Calculated properties

Task: estimate the DFT (PBEsol) result for monoclinic Cd4Cu2S5O (C2/m) (at 7.5 GPa).
Answer: longest distance from S to its first shell of neighbours 2.249 Å and change in volume -7.893 %